First-principles data

gallium antimonide (GaSb), (110)-oriented surface, 13.2 Å thick film | r2SCAN meta-GGA | ionisation energy: 4.7 eV [measured: ionisation energy = 4.79 eV (single crystal, (110) face, 1x1 surface)]
K2MgZnF6 [Fm-3m] | DFT (PBEsol) | mean clamped-ion dielectric constant: 2.240 | polarization-averaged long-wavelength refractive index: 1.497 | birefringence (n_e − n_o): 0.000
AgGaSbCl (11-20) surface [R3m, #160], 8.7 Å thick film | DFT-LDA | ionisation energy: 5.2 eV
HfNbC2 (11-20) surface [P-6m2, #187], 6.4 Å thick film | r2SCAN meta-GGA | mean distance to the closest neighbouring atom: 2.132 Å | film thickness (nucleus to nucleus): 4.845 Å | minimum interatomic distance: 2.052 Å